Simulation summary

| formula | case | functional | remark | quadrupole coupling C_Q of ⁶⁷Zn [MHz] |
|---|---|---|---|---|
| non-crystalline Ga-Zn oxide of metal composition Ga:Zn = 1:5 | Zn atom (bonded to 4 O; 3.56 Å from the defect) at an O vacancy holding one H (charge +1; as H on metal; the missing O was bonded to 5 Zn; nearest metals Zn at 1.9 Å, Zn at 2.3 Å, Zn at 2.3 Å, Zn at 2.4 Å and Zn at 2.7 Å) | LAK on r2SCAN geometries | such values missed their lab check; a learned potential made the glass | -21.7 |